DFT results

tetragonal silver indium gallium telluride (Ag<sub>2</sub>InGaTe<sub>4</sub>) (I-4), point defect Sn<sub>In</sub> / DD-RSH-CAM / transition level ε(+1/0) measured from the VBM: 1.05 eV / transition level ε(+1/0) measured down from the CBM: 0.36 eV / transition level ε(0/−1) measured from the VBM: 1.34 eV / transition level ε(0/−1) measured down from the CBM: 0.07 eV
beta-N<sub>4</sub>Si<sub>3</sub>, Hf<sub>Si</sub>-Al<sub>Si</sub> associate / PBE0 (remark: some electrons of Al_Si–Hf_Si(-2) may be the host's own) / transition level ε(−1/−2) measured from the VBM: 5.62 eV
trigonal AsI<sub>6</sub>MgRb (P312), point defect Li<sub>Mg</sub> / r2SCAN+rVV10 with HSE06 band edges (remark: further charges may be stable) / transition level ε(0/−1) measured from the VBM: 1.20 eV / transition level ε(0/−1) measured down from the CBM: 2.02 eV
Gd2S3-type O<sub>3</sub>Y<sub>2</sub>, point defect Hf<sub>Y</sub>, 4c (0.26, 0.25, 0.95) / HSE06 hybrid DFT / transition level ε(+1/0) measured from the VBM: 4.26 eV / transition level ε(+1/0) measured down from the CBM: 0.02 eV
rock-salt AlN, point defect Si<sub>N</sub> / r2SCAN with HSE06 band edges (remark: further charges may be stable) / transition level ε(+3/+2) measured from the VBM: 1.35 eV / transition level ε(+3/+2) measured down from the CBM: 4.71 eV / transition level ε(+2/+1) measured from the VBM: 1.65 eV / transition level ε(+2/+1) measured down from the CBM: 4.40 eV / transition level ε(+1/0) measured from the VBM: 2.07 eV / transition level ε(+1/0) measured down from the CBM: 3.99 eV; vs lab value: AlN (P63mc): defect level below the conduction band = 0.32 eV (for Si, donor, activation energy, Hall effect), defect level below the conduction band = 250 meV (for Si, donor, activation energy)
trigonal strontium calcium oxide (Sr<sub>2</sub>CaO<sub>3</sub>) (P-3m1), point defect N<sub>O</sub>, 2d site at (1/3, 2/3, 0.85) / HSE06 hybrid DFT / transition level ε(+2/+1) measured from the VBM: 1.11 eV / transition level ε(+2/+1) measured down from the CBM: 3.76 eV / transition level ε(+1/0) measured from the VBM: 1.14 eV / transition level ε(+1/0) measured down from the CBM: 3.73 eV / transition level ε(0/−1) measured from the VBM: 2.54 eV / transition level ε(0/−1) measured down from the CBM: 2.33 eV
monoclinic C<sub>10</sub>H<sub>14</sub>Cl<sub>2</sub>N<sub>4</sub>O<sub>7</sub>P<sub>2</sub> (C2/c), point defect Vac<sub>C</sub>, 8f site, fractional coordinates 0.12, 0.17, 0.4 / r2SCAN+rVV10 with HSE06 band edges (remark: further charges may be stable) / transition level ε(+2/0) measured from the VBM: 0.97 eV / transition level ε(+2/0) measured down from the CBM: 2.64 eV / transition level ε(0/−1) measured from the VBM: 2.50 eV / transition level ε(0/−1) measured down from the CBM: 1.11 eV
RbLiHfS3 (Cmcm), Li vacancy / HSE06 hybrid DFT (remark: further charges may be stable) / transition level ε(+1/−1) measured from the VBM: 0.77 eV / transition level ε(+1/−1) measured down from the CBM: 1.74 eV
tetragonal silver zinc aluminum sulfide (AgZn<sub>2</sub>AlS<sub>4</sub>) (I-42m), point defect H<sub>i</sub> / r2SCAN with HSE06 band edges / transition level ε(+1/−1) measured from the VBM: 2.03 eV / transition level ε(+1/−1) measured down from the CBM: 1.06 eV
triclinic P<sub>10</sub>Si<sub>7</sub>Sr (P1), point defect As<sub>Si</sub>, site at 0.42 0.3 0.74, multiplicity 1, Wyckoff letter a / r2SCAN with HSE06 band edges / transition level ε(+1/0) measured from the VBM: 1.16 eV / transition level ε(+1/0) measured down from the CBM: 0.20 eV
LiB13C2 (Imma), B vacancy, site 4e at 0 0.25 0.86 / r2SCAN with HSE06 band edges (remark: further charges may be stable) / transition level ε(+1/0) measured from the VBM: 0.65 eV / transition level ε(+1/0) measured down from the CBM: 2.74 eV / transition level ε(0/−1) measured from the VBM: 1.03 eV / transition level ε(0/−1) measured down from the CBM: 2.36 eV
orthorhombic hafnium tin sulfide (HfSnS<sub>3</sub>) (Pnma), point defect S<sub>i</sub> / HSE06 hybrid DFT (remark: further charges may be stable) / transition level ε(0/−2) measured from the VBM: 1.33 eV / transition level ε(0/−2) measured down from the CBM: 0.34 eV
monoclinic As<sub>3</sub>Mg<sub>2</sub>PSn<sub>2</sub> (C2), point defect H<sub>i</sub> / r2SCAN+rVV10 with HSE06 band edges / transition level ε(+1/−1) measured from the VBM: 1.14 eV / transition level ε(+1/−1) measured down from the CBM: 0.35 eV
cubic magnesium zinc selenide (MgZn<sub>3</sub>Se<sub>4</sub>) (P-43m), point defect Zn<sub>i</sub> / HSE06 hybrid DFT (remark: further charges may be stable) / transition level ε(+2/0) measured from the VBM: 2.22 eV / transition level ε(+2/0) measured down from the CBM: 0.42 eV
tetragonal zinc beryllium sulfide (Zn<sub>3</sub>BeS<sub>4</sub>) (I-42m), point defect H<sub>i</sub> / DD-RSH-CAM / transition level ε(+1/−1) measured from the VBM: 2.60 eV / transition level ε(+1/−1) measured down from the CBM: 2.08 eV
B-O<sub>5</sub>Ta<sub>2</sub>, point defect Au<sub>Ta</sub> / r2SCAN with HSE06 band edges / transition level ε(+1/0) measured from the VBM: 0.98 eV / transition level ε(+1/0) measured down from the CBM: 3.71 eV / transition level ε(0/−1) measured from the VBM: 2.15 eV / transition level ε(0/−1) measured down from the CBM: 2.55 eV / transition level ε(−1/−2) measured from the VBM: 2.29 eV / transition level ε(−1/−2) measured down from the CBM: 2.40 eV